crystal  method  VBM of LaInO₃ relative to SrSnO₃ [eV]  calculated bandgap of LaInO₃ [eV]  calculated bandgap of SrSnO₃ [eV]
junction between LaInO₃ and SrSnO₃ on LaInO₃(001)  a dielectric-dependent hybrid + SOC  0.650  4.78  3.94